DFT results

PBEsol gives AgCrZrS₄ in P2/m a mean Zr-site bond distance (CN = 6) of 2.530 Å.

LDA predicts that a sheet of In3GaTe4 (+1.5% biaxial strain in its plane) has a conduction-band effective mass of 0.13 m0.

rSCAN predicts that Sc₂ZnSiO₆ in P6̄m2 has a calculated VBM–CBM gap of 0.9 eV.

LAK gives CsW₂O₆ in Fd3̄m a DOS within ~0.4 eV of E_F of 0.497 states/eV per atom.

MACE-MPA-0 (machine-learned potential) predicts that Hf₂Si₂SeS in P4mm has a Voigt–Reuss–Hill shear modulus of 90.28 GPa, a Hill-averaged Young's modulus of 220.1 GPa, a second-order elastic constant C11 of 258.0 GPa, a second-order elastic constant C12 of 106.5 GPa, a second-order elastic constant C13 of 76.16 GPa and a second-order elastic constant C33 of 173.5 GPa.

SevenNet-0 (machine-learned potential) predicts that SrMgCl₄ in Cmc2₁ has an average volume per atom of 26 Å³/atom.

LDA predicts that Na₂HgO₂ in I4/mmm (+1.2% shear strain between [100] and [001]) has a strain energy per atom of -0.012 meV/atom and a τ of 0.092 GPa.

LDA predicts that an ultrathin sheet of SnMgO₂ (-2% biaxial strain in its plane) (remark: doubtful: it relaxed to a cell whose proportions differ from the given one's by over 8%) has a conduction-band effective mass of 0.60 m0.